Simulation summary

Calculations on Si3H8 adsorbed on Si0.5Ge0.5(100)-(2×1), with one H on each dimer atom (1.22 nm² cell) with transition-state theory on HSE06-D3(BJ)//r2SCAN+rVV10 (remark: not checked against measurements; one random arrangement of the alloy) yield a log10 of the molecular desorption rate constant in s⁻¹ at 150 °C of 10.0, a log10 of the molecular desorption rate constant in s⁻¹ at 250 °C of 11.3, a log10 of the molecular desorption rate constant in s⁻¹ at 350 °C of 12.2 and a log10 of the molecular desorption rate constant in s⁻¹ at 450 °C of 12.8.
With transition-state theory on rev-vdW-DF2//r2SCAN+rVV10, we obtain for the reaction [C4H9S]* + ZrCp(NMe2)3 → NMe2* + [C4H9S]Zr(C5H5)(NMe2)2 (ZrCp(NMe2)3 = (cyclopentadienyl)tris(dimethylamido)zirconium) at a full inhibitor layer of butanethiol (bound by BuSH → C4H9S* + ½ H2; 6.1 per nm²), less one molecule per cell, on bare W(110) (1.48 nm² cell, gas at 10 Pa) (remark: not checked against measurements; from a constrained structure, not a true saddle; the reference layer relaxed to a lower form; with estimated vibrations) a log10(k/s⁻¹) from the adsorbed state at 250 °C of -55.5.
With transition-state theory on rev-vdW-DF2//r2SCAN+rVV10, we obtain for bis(ethylcyclopentadienyl)ruthenium adsorbed on a full inhibitor layer of phenylphosphonic acid (bound by PhPO3H2 + OH* → PC6H6O3* + H2O; 3.4 per nm²), less one molecule per cell, on a-SiO2 (4.1 OH/nm²) (1.45 nm² cell) (remark: not checked against measurements; one patch of a glass that a learned potential made; the slab has a lower form; with estimated vibrations) a log10 of the molecular desorption rate constant in s⁻¹ at 150 °C of 11.9.
With transition-state theory on rev-vdW-DF2//r2SCAN+rVV10, we obtain for the reaction Ru(tmm)(CO)3 → Ru(tmm)(CO)2* + CO* (Ru(tmm)(CO)3 = tricarbonyl(trimethylenemethane)ruthenium) at a full inhibitor layer of (dimethylamino)trimethylsilane (bound by SiMe3(NMe2) → SiC3H9* + C2H6N*; 1.1 per nm²) on Ru(0001) with O adatoms occupying 25% of the hcp hollow sites in a (2×2) array (1.76 nm² cell, gas at 10 Pa) (remark: not checked against measurements; a higher saddle may lie on the way; from a constrained structure, not a true saddle; the inhibitors move aside, over an unknown barrier; the product can fall back, so it assumes a further step that takes 1 s; with estimated vibrations) a log10 of net reaction events per site per second at 150 °C, disregarding competing reactions of 0.5, a log10 of net reaction events per site per second at 250 °C, disregarding competing reactions of -1.1 and a log10 of net reaction events per site per second at 350 °C, disregarding competing reactions of -3.5.
With rev-vdW-DF2//r2SCAN+rVV10, we obtain for tetrakis(ethylmethylamido)hafnium adsorbed on hydrogen-terminated silicon (110) surface with one H atom on each topmost Si (1.25 nm² cell) (remark: not checked against measurements; crowded by its periodic images) a ΔE_ads for the molecularly adsorbed state (negative = stable) of -0.73 eV.
Calculations on HfCl4 adsorbed on a full inhibitor layer of 1,2-ethanedithiol (bound by ethanedithiol + OH* → C2H5S2* + H2O; 3.3 per nm²) on amorphous HfO2 with 6.7 OH per nm² (1.19 nm² cell) with transition-state theory on HSE06-D3(BJ)//r2SCAN+rVV10 (remark: not checked against measurements; one patch of a glass that a learned potential made; with estimated vibrations) yield an Arrhenius parameter Ea of molecular desorption at 250 °C of 1.26 eV, a log10 of the molecular desorption rate constant in s⁻¹ at 150 °C of 3.2, a log10 of the molecular desorption rate constant in s⁻¹ at 250 °C of 6.1 and a log10 of the molecular desorption rate constant in s⁻¹ at 350 °C of 8.0.
Calculations on the reaction [C4H9S]* + Cu(hfac)2 → hfac* + [C4H9S]Cu(hfac)* (Cu(hfac)2 = bis(hexafluoroacetylacetonato)copper) at a full inhibitor layer of butanethiol (bound by BuSH → C4H9S* + ½ H2; 6.1 per nm²) on clean Cu(111) surface (1.48 nm² cell, gas at 10 Pa) with transition-state theory on r2SCAN+rVV10 (remark: not checked against measurements; a higher saddle may lie on the way; a surface atom is drawn up, over an unknown barrier; an inhibitor lifts off the surface, over an unknown barrier; from a constrained structure, not a true saddle; includes a rearrangement of the surface; the top may be a constrained point on the way into the layer; with estimated vibrations) yield an activation energy of the reaction from the adsorbed state, from the local Arrhenius slope at 250 °C of 2.90 eV, a log10 of the prefactor of the reaction from the adsorbed state in s⁻¹ at 250 °C of 14.0, a log10(k/s⁻¹) from the adsorbed state at 250 °C of -13.9 and a log10 of the forward turnover frequency in s⁻¹ at 250 °C, neglecting the reverse reaction of -19.7.
With transition-state theory on optB88-vdW//r2SCAN+rVV10, we obtain for the reaction [CH3S]* + Mo(CO)6 → [CH3S]Mo(CO)5* + CO at a full inhibitor layer of methanethiol (bound by MeSH → CH3S* + ½ H2; 6.2 per nm²) on TiN (100), bare (1.78 nm² cell, gas at 10 Pa) (remark: not checked against measurements; from a constrained structure, not a true saddle; with estimated vibrations) an activation energy of the reaction from the adsorbed state, from the local Arrhenius slope at 250 °C of 1.55 eV, a log10(k/s⁻¹) from the adsorbed state at 250 °C of -4.3, a common logarithm of the rate coefficient for the reverse process (per second) at 250 °C of 6.2 and a log10 of the reactive sticking coefficient at 250 °C of -16.9.
Calculations on the reaction Mo(NMe2)3* + H2 → MoH(NMe2)2* + HNMe2 on amorphous MoO3 with 4.1 OH per nm² (a model of molybdenum's native oxide), carrying the product of O-H* + Mo(NMe2)4 → O-Mo(NMe2)3* + HNMe2 (1.46 nm² cell, gas at 10 Pa) with transition-state theory on rev-vdW-DF2//r2SCAN+rVV10 (remark: not checked against measurements; a spin crossing wasn't calculated; a structure isn't fully relaxed; includes a rearrangement of the surface; its electronic state is in doubt; one patch of a glass that a learned potential made; the precursor's own reaction is doubtful) yield a log10 of net reaction events per site per second at 150 °C, disregarding competing reactions of -8.7, a log10 of net reaction events per site per second at 250 °C, disregarding competing reactions of -6.7, a log10 of net reaction events per site per second at 350 °C, disregarding competing reactions of -5.3 and a log10 of net reaction events per site per second at 450 °C, disregarding competing reactions of -4.3.
With transition-state theory on r2SCAN+rVV10, we obtain for H2 adsorbed on amorphous Ta2O5 with 4.7 OH per nm², carrying the product of O-H* + RuCp2 → O-Ru(C5H5)* + CpH (1.27 nm² cell) (remark: not checked against measurements; a bond of the adsorbed molecule is much longer than in the gas; one patch of a glass that a learned potential made; the reference surface relaxed to a lower form; the slab has a lower form) an Arrhenius parameter Ea of molecular desorption at 250 °C of 0.42 eV, a log10 of the pre-exponential for desorption of the adsorbed molecule without reaction, in s⁻¹, at 250 °C of 15.5, a log10 of the molecular desorption rate constant in s⁻¹ at 150 °C of 10.4, a log10 of the molecular desorption rate constant in s⁻¹ at 250 °C of 11.4, a log10 of the molecular desorption rate constant in s⁻¹ at 350 °C of 12.0 and a log10 of the molecular desorption rate constant in s⁻¹ at 450 °C of 12.5.
Calculations on tetrakis(ethylmethylamido)hafnium adsorbed on β-Si3N4(0001) terminated with 6.0 Cl/nm² and 6.0 NH/nm² (1.50 nm² cell) with transition-state theory on rev-vdW-DF2//r2SCAN+rVV10 (remark: not checked against measurements) yield a log10 of the molecular desorption rate constant in s⁻¹ at 150 °C of 12.9.
With r2SCAN+rVV10, we obtain for the reaction O-[C3H9Si]* + WF6 → O-WF5* + [C3H9Si]F at a full inhibitor layer of (dimethylamino)trimethylsilane (bound by SiMe3(NMe2) + H* → SiC3H9* + C2H7N; 2.7 per nm²) on amorphous Al2O3 with 7.2 OH per nm² (1.11 nm² cell) (remark: one patch of a glass that a learned potential made; the slab has a lower form) a Bader atomic charge of the O atom taking part in the reaction, at the transition state of -1.34 e, a Bader atomic charge of the Si atom taking part in the reaction, at the transition state of 3.00 e, a Bader atomic charge of the W atom taking part in the reaction, at the transition state of 3.41 e and a Bader atomic charge of the F atom taking part in the reaction, at the transition state of -0.80 e.
With transition-state theory on optB88-vdW//r2SCAN+rVV10, we obtain for the reaction MoO2Cl2 → MoO2Cl* + Cl* at a full inhibitor layer of acetylacetone (enol) (bound by Hacac + OH* → C5H7O2* + H2O; 2.8 per nm²) on wurtzite CoO(0001) with 5.7 bridging OH per nm² (a model of native cobalt oxide) (1.40 nm² cell, gas at 10 Pa) (remark: not checked against measurements; a lower path may exist; from a constrained structure, not a true saddle; its electronic state is in doubt; the product can fall back, so it assumes a further step that takes 1 s; the top may be a constrained point on the way into the layer; this method nearly closes the oxide's gap; with estimated vibrations) a log10 of net reaction events per site per second at 250 °C, disregarding competing reactions of -4.2, a log10 of net reaction events per site per second at 400 °C, disregarding competing reactions of -2.6 and a log10 of net reaction events per site per second at 550 °C, disregarding competing reactions of -2.0.
Calculations on the reaction O-H* + Ru(C6H6)(chd) → O-Ru(C6H6)(chd·H)* (Ru(C6H6)(chd) = (benzene)(1,3-cyclohexadiene)ruthenium) on monoclinic ZrO2(-111), hydroxylated (4.5 bridging OH per nm²) (1.33 nm² cell) with HSE06-D3(BJ)//r2SCAN+rVV10 (remark: r2SCAN+rVV10 missed its lab check on barriers; a lower path may exist; the saddle may be that of another motion) yield an energy barrier with respect to the adsorbed state of 1.26 eV and a transition-state energy referenced to the reactants at infinite separation of 0.06 eV.
Calculations on the reaction O-H* + MoF6 → O-MoF5* + HF (with that O pulled off the surface in the product's settled form) on hydroxylated hexagonal La2O3(0001), with 10.0 OH per nm² (1.20 nm² cell) with HSE06-D3(BJ)//r2SCAN+rVV10 (remark: not checked against measurements; the slab has a lower form; the surface has many forms, and lower ones may exist) yield a ΔE, separated reactants → separated products of -2.71 eV and a reaction energy from the separated reactants to the separated products, with the surface annealed of -2.81 eV.
Calculations on the reaction Hf(NMe2)4 → C8H23HfN4* + H* (by C-H scission, on the surface's metal atoms; Hf(NMe2)4 = tetrakis(dimethylamido)hafnium) at a full inhibitor layer of ethanol (bound by EtOH → C2H5O* + ½ H2; 7.8 per nm²) on bare cubic TaN(100), distorted (1.54 nm² cell) with r2SCAN+rVV10 (remark: not checked against measurements; from a constrained structure, not a true saddle; its electronic state is in doubt; the ideal slab's distortion is peculiar to this cell) yield a transition-state energy referenced to the reactants at infinite separation of 4.13 eV, an energy barrier with respect to the adsorbed state of 4.71 eV and an inhibitor-induced shift in transition-state energy (inhibited minus uninhibited surface, each at its best site) of 7.56 eV.